Within r2SCAN, K₂HfB₂O₆ (No. 166) is found to have an electrons per atom (filled shells, O 2p) of 5.0 and a band centre from the valence band top (filled shells, O 2p) of -2.95 eV.
Within r2SCAN, Lu2Cu2O5 (Pna21) is found to have an electron density of states mass of 12 m_e, an effective density of conduction states at 300 K of 1.1e+21 per cm³, a distance to the next conduction band of its spin of 0.00 eV, a hole mass of 14 m_e, a hole density of states mass of 13 m_e and an effective density of valence states at 300 K of 1.2e+21 per cm³.
Np2O5Cl4 (P-1) was studied in r²SCAN+rVV10, where its distance to the next valence band equals 0.15 eV.
Within r2SCAN, Al₅Ni₂Hf (No. 139) is found to have a mean interband ε2 from 800 to 2500 nm of 31.
AuCu₂Si (No. 47) was studied in r2SCAN, where its colour CIELAB (L*) equals 87, its colour CIELAB (a*) equals 0.00, its colour CIELAB (b*) equals 7 and its colour CIELAB (C*) equals 7.
AlInSc₄N₂ (No. 187) was studied in r2SCAN, where its resistivity times mean free path along worst axis equals 137 ×10⁻¹⁶ Ω m².
Ta2MoB2 (P4/mbm) was studied in r2SCAN (remark: metallic, and in good metals electrons carry most of the heat), where its bulk over shear modulus equals 1.35, its longitudinal sound speed equals 6.66 km/s, its transverse sound speed equals 4.06 km/s, its mean sound speed equals 4.49 km/s, its Debye temperature equals 582 K and its minimum lattice thermal conductivity equals 1.6 W/(m K).
In₂YLa (No. 123) was studied in r2SCAN, where its interband ε2 (0.5 eV) equals 15, its interband ε2 (0.75 eV) equals 28, its interband ε2 (1 eV) equals 46, its interband ε2 (1.25 eV) equals 43, its interband ε2 (1.5 eV) equals 33 and its interband ε2 (2 eV) equals 23.
Ru₂CaSiP (No. 107) was studied in r2SCAN, where its reflectance (450 nm) equals 40 %, its reflectance (550 nm) equals 47 %, its reflectance (633 nm) equals 45 % and its reflectance (650 nm) equals 44 %.
Hf₂BaLiF₁₁ (No. 87) was studied in r2SCAN, where its volume equals 12 Å³/atom.
Y2GeS (I41/amd) was studied in r2SCAN, where its bulk modulus equals 79 GPa.
Within r²SCAN+rVV10, Sn₂SrBa₂As₄ (No. 12) is found to have an absorption of a small sphere in water (400 to 700 nm) of 12 μm²/μm³ and an absorption of a small sphere in water (700 to 1350 nm) of 6.4 μm²/μm³.
SnCa₃ (No. 194) was studied in r2SCAN, where its mean Bader charge (Ca) equals 1.15 e and its mean Bader charge (Sn) equals -2.71 e.
Cu₃P₈S₆Cl₃ (No. 62) was studied in r²SCAN shifted to the HSE06 gap, where its refractive index at long wavelengths equals 2.33, its electronic permittivity equals 5.41, its refractive index at 589 nm equals 2.46, its birefringence at long wavelengths equals 0.259, its birefringence at 589 nm equals 0.325 and its Abbe number equals 12.
Within GW (G0W0 from r²SCAN), MgZnS2 (P-4m2) is found to have a theoretical band gap of 4.5 eV.
Zn₄Pt₃PdSr₂ (No. 115) was studied in r2SCAN, where its electrons per atom (filled shells, Pd 4d) equals 9.6, its band centre from the Fermi level (filled shells, Pd 4d) equals -2.97 eV, its electrons per atom (filled shells, Pt 5d) equals 9.5, its band centre from the Fermi level (filled shells, Pt 5d) equals -3.08 eV, its electrons per atom (filled shells, Zn 3d) equals 10 and its band centre from the Fermi level (filled shells, Zn 3d) equals -7.28 eV.